Calculated properties

C in Fd-3m, Pd on C's site, charge +2, no free-carrier scattering | PBEsol (partly with r²SCAN force constants) + T-matrix and Boltzmann transport (remark: the same calculation in r2SCAN missed its lab check on dopants that give free carriers; rough, as it's largely extrapolated to long waves; from a small supercell, whose images affect the defect strongly) | lattice thermal conductivity at 300 K (1e21 defects/cm³) 126 W/(m K)
3C-silicon carbide, Er_Si, charge -1, no free-carrier scattering, 1e20 defects/cm³ | r²SCAN + T-matrix and Boltzmann transport (remark: this method missed its lab check on dopants that give free carriers; the defect's scattering is probably a little low) | lattice thermal conductivity at 300 K (free paths limited by boundaries to 20 nm) 30.3 W/(m K) | lattice thermal conductivity at 300 K (free paths limited by boundaries to 100 nm) 65.5 W/(m K) | lattice thermal conductivity at 300 K (free paths limited by boundaries to 1000 nm) 98.1 W/(m K)
ZnInGaO4 in R3m, Co on Ga's site, ordered model, neutral, 2 unpaired electrons, 1e20 defects/cm³, averaged over directions | PBEsol (partly with r²SCAN force constants) + T-matrix and Boltzmann transport (remark: the same calculation in r2SCAN missed its lab check; leaves out scattering by the defect's spin or reorientation; the real, disordered material conducts heat much less well) | lattice thermal conductivity at 300 K (free paths limited by boundaries to 20 nm) 5.34 W/(m K) | lattice thermal conductivity at 300 K (free paths limited by boundaries to 100 nm) 9.57 W/(m K) | lattice thermal conductivity at 300 K (free paths limited by boundaries to 1000 nm) 16.3 W/(m K)
wurtzite aluminum nitride in P63mc, Ta_i, charge +5, no free-carrier scattering, 1e20 defects/cm³, averaged over directions | PBEsol (partly with r²SCAN force constants) + T-matrix and Boltzmann transport (remark: the same calculation in r2SCAN missed its lab check on dopants that give free carriers; the defect's scattering is probably a little low) | lattice thermal conductivity at 300 K (free paths limited by boundaries to 20 nm) 19.1 W/(m K) | lattice thermal conductivity at 300 K (free paths limited by boundaries to 100 nm) 31.0 W/(m K) | lattice thermal conductivity at 300 K (free paths limited by boundaries to 1000 nm) 42.6 W/(m K)
BN in F-43m, Ge on B's site, charge +1, no free-carrier scattering | PBEsol (partly with r²SCAN force constants) + T-matrix and Boltzmann transport (remark: the same calculation in r2SCAN missed its lab check on dopants that give free carriers; the defect's scattering is probably a little low; from a small supercell, whose images affect the defect strongly) | lattice thermal conductivity at 300 K (1e17 defects/cm³) 864 W/(m K) | lattice thermal conductivity at 300 K (1e18 defects/cm³) 829 W/(m K) | lattice thermal conductivity at 300 K (1e19 defects/cm³) 676 W/(m K) | lattice thermal conductivity at 300 K (1e20 defects/cm³) 360 W/(m K) | lattice thermal conductivity at 300 K (1e21 defects/cm³) 111 W/(m K)
zinc-blende gallium arsenide, O_As, neutral, 1 unpaired electron, O relaxed off the site | PBEsol (partly with r²SCAN force constants) + T-matrix and Boltzmann transport (remark: the same calculation in r2SCAN missed its lab check; leaves out scattering by the defect's spin or reorientation; rough, as it relaxed to another structure than r2SCAN's; that move may be an artifact of one k-point) | lattice thermal conductivity at 300 K (1e17 defects/cm³) 35.9 W/(m K) | lattice thermal conductivity at 300 K (1e18 defects/cm³) 35.7 W/(m K) | lattice thermal conductivity at 300 K (1e19 defects/cm³) 33.7 W/(m K) | lattice thermal conductivity at 300 K (1e20 defects/cm³) 23.7 W/(m K) | lattice thermal conductivity at 300 K (1e21 defects/cm³) 9.92 W/(m K)
zinc-blende Ge0.5Si0.5, O_Ge, ordered model, neutral, O relaxed off the site, like an interstitial beside a vacancy | PBEsol (partly with r²SCAN force constants) + T-matrix and Boltzmann transport (remark: the same calculation in r2SCAN missed its lab check; from a small supercell, whose images affect the defect strongly; the real, disordered material conducts heat much less well; sensitive to a small gap between the defect's levels) | lattice thermal conductivity at 300 K (1e17 defects/cm³) 108 W/(m K) | lattice thermal conductivity at 300 K (1e18 defects/cm³) 101 W/(m K) | lattice thermal conductivity at 300 K (1e19 defects/cm³) 72.5 W/(m K) | lattice thermal conductivity at 300 K (1e20 defects/cm³) 31.4 W/(m K) | lattice thermal conductivity at 300 K (1e21 defects/cm³) 10.6 W/(m K)
zinc-blende InAs in F-43m, F on As's site, neutral, F relaxed off the site, like an interstitial beside a vacancy, 1e20 defects/cm³ | PBEsol (partly with r²SCAN force constants) + T-matrix and Boltzmann transport (remark: the same calculation in r2SCAN missed its lab check; the host's gap nearly or wholly closes in this functional; rough, as an atom is too loosely held to be harmonic) | lattice thermal conductivity at 300 K (with only the defect's mass change) 18.8 W/(m K) | lattice thermal conductivity at 300 K (with only the defect's force-constant change) 7.07 W/(m K)
alpha-alumina in R-3c, Cd_Al, charge -1, no free-carrier scattering, 1e20 defects/cm³, averaged over directions | HSE06 (partly with r²SCAN force constants) + T-matrix and Boltzmann transport (remark: the same calculation in r2SCAN missed its lab check on dopants that give free carriers; the defect's scattering is probably a little low; may not be converged in the phonon mesh) | lattice thermal conductivity at 300 K (with only the defect's force-constant change) 32.0 W/(m K)
monoclinic gallium oxide, Ge_Ga, tetrahedral Ga site, charge +1, no free-carrier scattering, averaged over directions | HSE06 (partly with r²SCAN force constants) + T-matrix and Boltzmann transport (remark: the same calculation in r2SCAN missed its lab check on dopants that give free carriers; the defect's scattering is probably a little low) | lattice thermal conductivity at 300 K (1e17 defects/cm³) 16.2 W/(m K) | lattice thermal conductivity at 300 K (1e18 defects/cm³) 16.2 W/(m K) | lattice thermal conductivity at 300 K (1e19 defects/cm³) 16.2 W/(m K) | lattice thermal conductivity at 300 K (1e20 defects/cm³) 15.8 W/(m K) | lattice thermal conductivity at 300 K (1e21 defects/cm³) 13.2 W/(m K)
B4 zinc oxide, Nb_Zn, charge +3, no free-carrier scattering, 1e20 defects/cm³ | PBEsol (partly with r²SCAN force constants) + T-matrix and Boltzmann transport (remark: the same calculation in r2SCAN missed its lab check on dopants that give free carriers; the defect's scattering is probably a little low; the change in the bonds probably reaches beyond the atoms calculated) | lattice thermal conductivity at 300 K (perpendicular to c) 23.9 W/(m K) | lattice thermal conductivity at 300 K (along c) 23.2 W/(m K)
wurtzite gallium nitride in P63mc, Er_Ga, neutral, 1e20 defects/cm³, averaged over directions | HSE06 (partly with r²SCAN force constants) + T-matrix and Boltzmann transport (remark: the same calculation in r2SCAN missed its lab check; from a small supercell, whose images affect the defect strongly) | lattice thermal conductivity at 300 K (with only the defect's mass change) 125 W/(m K) | lattice thermal conductivity at 300 K (with only the defect's force-constant change) 142 W/(m K)
diamond cubic Si in Fd-3m, Y on Si's site, charge -1, Y relaxed off the site, no free-carrier scattering | r²SCAN + T-matrix and Boltzmann transport (remark: this method missed its lab check on dopants that give free carriers; rough, as an atom is too loosely held to be harmonic) | lattice thermal conductivity at 300 K (1e17 defects/cm³) 161 W/(m K) | lattice thermal conductivity at 300 K (1e18 defects/cm³) 146 W/(m K) | lattice thermal conductivity at 300 K (1e19 defects/cm³) 103 W/(m K) | lattice thermal conductivity at 300 K (1e20 defects/cm³) 38.6 W/(m K)
magnesium oxide in Fm-3m, Hf_Mg, charge +2, no free-carrier scattering, 1e20 defects/cm³ | PBEsol (partly with r²SCAN force constants) + T-matrix and Boltzmann transport (remark: the same calculation in r2SCAN missed its lab check on dopants that give free carriers) | lattice thermal conductivity at 300 K (with only the defect's mass change) 42.3 W/(m K)
β-Si3N4 in P63/m, Ta on Si's site, charge +1, no free-carrier scattering, averaged over directions | HSE06 (partly with r²SCAN force constants) + T-matrix and Boltzmann transport (remark: the same calculation in r2SCAN missed its lab check on dopants that give free carriers; the defect's scattering is probably a little low; rough, as it's largely extrapolated to long waves; this method makes the pure crystal's conductivity far too high) | lattice thermal conductivity at 300 K (1e21 defects/cm³) 17.6 W/(m K)
rutile GeO2 in P42/mnm, S on O's site, neutral, averaged over directions | PBEsol (partly with r²SCAN force constants) + T-matrix and Boltzmann transport (remark: the same calculation in r2SCAN missed its lab check) | lattice thermal conductivity at 300 K (1e17 defects/cm³) 44.9 W/(m K) | lattice thermal conductivity at 300 K (1e18 defects/cm³) 44.8 W/(m K) | lattice thermal conductivity at 300 K (1e19 defects/cm³) 43.6 W/(m K) | lattice thermal conductivity at 300 K (1e20 defects/cm³) 36.1 W/(m K) | lattice thermal conductivity at 300 K (1e21 defects/cm³) 19.4 W/(m K)